Task: estimate the HSE06 (relaxed in HSE06) result for interstitial O in amorphous In-Ga-Zn oxide (In:Ga:Zn = 2:1:3) (remark: a learned potential made the glass; not checked against measurements; it may sooner change its charge at most sites; a lower hop is often missed).
Answer: standard deviation over sites of the lowest single-hop barrier (charge 0, the O-O bond passes to another pair of O) 0.18 eV

Task: estimate the DFT-HSE06 result for H_i defect in amorphous In-Mg-Zn oxide, cation ratio In:Mg:Zn = 3:1:2 (remark: a learned potential made the glass; not checked against measurements).
Answer: standard deviation over sites of the lowest single-hop barrier (charge +1, the proton moves to another O) 0.23 eV

Task: estimate the DD-PBE0 result for interstitial H in amorphous In-Ga-Sn oxide (In:Ga:Sn = 4:1:1) (remark: a learned potential made the glass; not checked against measurements).
Answer: standard deviation over sites of the lowest single-hop barrier (charge +1, the proton moves to another O) 0.33 eV

Task: estimate the DFT-r2SCAN result for O-site F in amorphous Ga-Zn mixed oxide ([Ga]:[Zn] = 5:1) (remark: a learned potential made the glass; not checked against measurements; a lower hop is often missed; one hop doesn't show how mobile it is).
Answer: standard deviation over sites of the lowest single-hop barrier (charge +1, F moves to another place) 0.57 eV

Q: What does HISS give for an H at an O vacancy site in amorphous Sn Zn oxide with Sn and Zn in the atomic ratio 1:1 (remark: a learned potential made the glass; not checked against measurements; in r2SCAN it would probably ionise first at some sites)?
A: The standard deviation over sites of the lowest single-hop barrier (charge +1, from H on metal to a hydroxyl) is 0.39 eV.

Task: estimate the DD-PBE0 result for Cl on O's site in amorphous In-Ga oxide (In:Ga = 1:2) (remark: a learned potential made the glass; not checked against measurements; a lower hop is often missed; one hop doesn't show how mobile it is).
Answer: standard deviation over sites of the lowest single-hop barrier (charge +1, Cl moves to another place) 0.84 eV

Task: estimate the DFT-HSE06 result for Cl_i defect in amorphous In-Ga-Zn oxide, cation ratio In:Ga:Zn = 2:1:1 (remark: a learned potential made the glass; not checked against measurements; a lower hop is often missed; one hop doesn't show how mobile it is; the sites that gave a value needn't be typical).
Answer: standard deviation over sites of the lowest single-hop barrier (charge -1, Cl moves to another place) 0.51 eV

Task: estimate the DFT-r2SCAN result for H at an interstitial site in amorphous In-Ti oxide (In:Ti = 5:1 at. ratio) (remark: a learned potential made the glass; not checked against measurements).
Answer: standard deviation over sites of the lowest single-hop barrier (charge +1, the proton moves to another O) 0.31 eV

Task: estimate the DFT-HSE06 result for Cl_i defect in amorphous In-Ga-Zn oxide, cation ratio In:Ga:Zn = 2:2:1 (remark: a learned potential made the glass; not checked against measurements; a lower hop is often missed; one hop doesn't show how mobile it is).
Answer: standard deviation over sites of the lowest single-hop barrier (charge -1, Cl moves to another place) 0.56 eV

Q: What does DD-PBE0 give for oxygen vacancy in 1:1:2 amorphous In-Ga-Zn oxide (In:Ga:Zn cation ratio) (remark: a learned potential made the glass; not checked against measurements; in r2SCAN it would probably ionise first at most sites; a larger cell would probably lower r2SCAN's barrier at most sites)?
A: The standard deviation over sites of the lowest single-hop barrier (charge 0, the vacancy moves) is 0.62 eV.

Task: estimate the DFT-HSE06 result for O interstitial defect in amorphous In2O3 (remark: a learned potential made the glass; not checked against measurements; it may sooner change its charge at most sites; a lower hop is often missed).
Answer: standard deviation over sites of the lowest single-hop barrier (charge -2, the spare oxide ion moves on) 0.45 eV and standard deviation over sites of the lowest single-hop barrier (charge 0, the O-O bond passes to another pair of O) 0.18 eV

Q: What does HISS give for interstitial Cl in amorphous In-Zn oxide (In:Zn = 1:3) (remark: a learned potential made the glass; not checked against measurements; a lower hop is often missed; one hop doesn't show how mobile it is)?
A: The standard deviation over sites of the lowest single-hop barrier (charge -1, Cl moves to another place) is 0.59 eV.

Task: estimate the DD-PBE0 result for Cl on O's site in amorphous InGaZnO4 (cooled at 270 K/ps) (remark: a learned potential made the glass; not checked against measurements; a lower hop is often missed; one hop doesn't show how mobile it is; the sites that gave a value needn't be typical).
Answer: standard deviation over sites of the lowest single-hop barrier (charge +1, Cl moves to another place) 0.78 eV

Task: estimate the DD-PBE0 result for interstitial H in amorphous In-W oxide (In:W = 5:1) (remark: a learned potential made the glass; not checked against measurements; in r2SCAN it would probably ionise first at some sites).
Answer: standard deviation over sites of the lowest single-hop barrier (charge -1, from H on metal to a hydroxyl) 0.42 eV and standard deviation over sites of the lowest single-hop barrier (charge -1, H moves among the metals) 0.24 eV

Q: What does DD-PBE0 give for oxygen vacancy in amorphous In–Sn–O (In:Sn = 9:1) (remark: a learned potential made the glass; not checked against measurements)?
A: The standard deviation over sites of the lowest single-hop barrier (charge +2, the vacancy moves) is 0.26 eV.

Task: estimate the DFT-r2SCAN result for O-site F in amorphous In-Zn mixed oxide ([In]:[Zn] = 2:1) (remark: a learned potential made the glass; not checked against measurements; a lower hop is often missed; one hop doesn't show how mobile it is; the sites that gave a value needn't be typical).
Answer: standard deviation over sites of the lowest single-hop barrier (charge +1, F moves to another place) 0.31 eV